Computed values

solid Ba(C11H21N2)2 (C11H21N2 has SMILES CC(=CC(C)=NC(C)C)[N-]C(C)C), molecular crystal, space group C2/c, 2 formula units per primitive cell, hypothetical packing copied from the Sr analogue by PBE0-D4//rev-vdW-DF2 (remark: the same calculation in rev-vdW-DF2 missed its lab check on differences between like compounds) -> subl. enthalpy (298 K) 122.0 kJ/mol